DFT results

OFR2 predicts that titanium silicide (Ti2Si) (P-62m) (remark: doubtful: it includes the strain energy of another functional's geometry) has a formation energy per atom of -0.68 eV/atom. LDA predicts that gamma-TiAl (P4/mmm) has a near-Fermi-level density of states (DOS, window half-width ≈ 0.4 eV) of 0.918 states/eV per atom. HSE predicts that Hf_Ca (3-fold site) in Ca-Au compound Ca5Au2 (P-1) (1 in 20) has a near-Fermi-level density of states (DOS, window half-width ≈ 0.4 eV) of 0.684 states/eV per atom. HISS+SOC predicts that the (11-20) surface of RbScTe2 (P63/mmc) (10.6 Å film) has a calculated lowest direct band-gap energy E_dir of 2.053 eV. r²SCAN gives F_i^{0} in rubidium lithium aluminum hydride (Rb2LiAlH6) (P-3m1) (60-atom cell) a calculated largest energy gap near the Fermi level of 2.230 eV and a calculated E_gap (HOMO-LUMO) of 0.737 eV. r2SCAN+SOC gives MgScGa (P63/mmc) a near-Fermi-level density of states (DOS, window half-width ≈ 0.2 eV) of 0.206 states/eV per atom. r2SCAN+SOC gives Ta_Hf in Hf-Pd-Sn compound Hf2Pd9Sn (P4/mmm) (1 in 4) a near-Fermi-level density of states (DOS, window half-width ≈ 0.4 eV) of 0.288 states/eV per atom. r2SCAN+SOC predicts that SrHN(110) (I4mm) (10.6 Å film) has an ionization potential of 2.37 eV. HISS predicts that the (100) face of Mo-Al compound MoAl4 (I4/m) (13.1 Å film) has a near-Fermi-level density of states (DOS, window half-width ≈ 0.2 eV) of 0.257 states/eV per atom. r2SCAN+D3(BJ) gives ZrSn3S6Se2 (P3m1) an a of 3.698 angstrom and a cell parameter along the c axis of 24.11 angstrom. r²SCAN gives FePd2Mn3Ni9 (Imm2) an atomic volume of 11.9 A^3/atom. r²SCAN predicts that H_O in scheelite-type HfGeO4 (1 in 16) has a substitutional energy of 5.48 eV.